Crystal & Symmetry & System & observed & Method & Remark & Result \\
\hline
cubic CuBC$_4$N$_4$ & P$\bar{4}$3m, no. 215 & uniaxially strained by -1.5% along [001] & - & optB88-vdW & - & volume 15.9 Å³ per atom \\
Zr3SeTe5 & P3m1 & +0.8% biaxial strain in the (0001) plane & - & r²SCAN+D3(BJ) & - & density of states within about 0.2 eV of the Fermi level 0.187 states/eV per atom; energy relative to the unstrained cell 1.257 meV/atom; mean in-plane stress, positive in tension 0.809 GPa \\
monoclinic Sc$_2$YGaN$_4$ & C2/m, no. 12 & with the lattice vectors of Sc$_2$InGaN$_4$ & - & DFT-PBEsol & - & lowest optical phonon at the zone centre (negative if imaginary) 96.22 cm⁻¹ \\
RbMg3ZnPAs2 & Pmm2 & on the lattice of CsMg3ZnPAs2 & - & DFT-r2SCAN & - & mean distance to the nearest neighbour 2.735 Å; mean distance from the Rb site to its 20 nearest neighbours 4.141 Å \\
trigonal LaPtI & P$\bar{3}$m1, no. 164 & (0001) in-plane biaxial strain of +0.75% & - & rVV10 & - & volume 33.4 Å³ per atom \\
tetragonal H$_4$NI & - & - & - & DFT (LDA) & without LO-TO splitting & highest zone-center phonon 3009 cm⁻¹ \\
monoclinic Y$_2$O$_3$ & C2/m, no. 12 & - & Y2O3 (cubic, Ia-3): static permittivity = 15 & DFT-PBEsol & - & static dielectric constant 19.5 \\
rhombohedral Cd$_5$SeTe$_4$ & R3m, no. 160 & (0001) in-plane biaxial strain of -1% & - & DFT-PBEsol & - & volume 32.5 Å³ per atom \\
monoclinic MgBeSe$_2$ & Cm, no. 8 & - & - & PET-OMAD-S (machine-learned potential) & without LO-TO splitting & highest zone-center phonon 505 cm⁻¹ \\
TaNb3P4 & Cm & - & - & DFT-PBEsol & - & formation energy -1.09 eV per atom \\
hexagonal Fr$_3$OI & P6$_3$/mmc, no. 194 & - & - & DFT-HSE06 & - & calculated band gap 2.34 eV \\
Ruddlesden-Popper Ba$_2$SnO$_4$ & - & uniaxially strained by +4.5% along [100] & - & DFT-r2SCAN & - & energy relative to the unstrained cell 14.54 meV/atom; uniaxial stress, positive in tension 6.194 GPa \\